DFT results

When vacancy-compensated Be-doped Pca2₁ ZrO₂, Be on 3.12% of cation sites and vacancies on 1.56% of O sites (stress-free, one quasi-random Zr31BeO63 cell, single domain, axis 1 the long one and 3 along the polarization as counted from fluorite) is calculated with HSE06 (remark: not checked against measurements), the C11 is 319 GPa, the C22 is 369 GPa, the C33 is 362 GPa, the C23 is 111 GPa, the C13 is 98 GPa and the C12 is 128 GPa. We ran r2SCAN on polar orthorhombic (Pca21) HfO2 with Al on 6.25% of the cation sites, Ce on 3.12% of the cation sites and compensating vacancies on 1.56% of the O sites (stress-free, one quasi-random Hf29Al2CeO63 cell, single domain, axis 1 the long one and 3 along the polarization as counted from fluorite) (remark: not checked against measurements) and found that its C11 is 333 GPa, its C22 is 395 GPa, its C33 is 386 GPa, its C23 is 132 GPa, its C13 is 102 GPa and its C12 is 135 GPa.